First-principles data

Task: estimate the PBEsol ΔSCF on r2SCAN+rVV10 geometries result for a Sn atom (in C8H21N2Sn; bonded to 2 N and C, and to O of the surface) of the adsorbed product of the step O-H* + Sn(tBu)(NMe2)3 → O-Sn(tBu)(NMe2)2* + HNMe2 on α-cristobalite SiO2(101) with 4.9 single silanols per nm² (coverage 0.61 per nm²) (remark: not checked against measurements; the product may have lower forms).
Answer: core-level Sn 3d5/2 binding-energy shift (relative to Sn bonded to 3 N and C in gaseous Sn(tBu)(NMe2)3) 1.20 eV